DFT results

When Y3NS (space group C2/m) is calculated with DFT-PBEsol, the net moment is 0.00 μB/atom.

We ran DFT-r2SCAN on molybdenum silicide (Mo11Si5) (space group I422) and found that its net moment is 0.00 μB/atom.

When cesium indium telluride (CsIn3Te4) (space group C2/c) is calculated with r²SCAN+rVV10, the net moment is 0.00 μB/atom.

We ran r²SCAN+rVV10 on Rb2CuPd2S4 (space group Fmmm) and found that its net moment is 0.00 μB/atom.

When Sc2PS (space group P4/mmm) is calculated with DFT-r2SCAN, the net moment is 0.00 μB/atom.

When GaSbHBr (space group P3m1) is calculated with r²SCAN+rVV10, the net moment is 0.00 μB/atom.

We ran DFT-r2SCAN on calcium beryllium phosphide (CaBe2P2) (space group P-3m1) and found that its net moment is 0.00 μB/atom.

When La4BiO4I (space group Cmmm) is calculated with DFT-r2SCAN, the net moment is 0.00 μB/atom.

When sodium holmium tetrafluoride (space group C2/c) is calculated with r²SCAN0 (remark: 4f moments left out), the net moment is 0.00 μB/atom.

We ran DFT-r2SCAN on Mg2SeS (space group R3m) and found that its net moment is 0.00 μB/atom.

When rubidium yttrium bismuth telluride (RbY4BiTe4) (space group R3m) is calculated with r²SCAN+rVV10, the net moment is 0.00 μB/atom.

We ran r²SCAN+rVV10 on cadmium zinc telluride (Cd3ZnTe4) (space group P-43m) and found that its net moment is 0.00 μB/atom.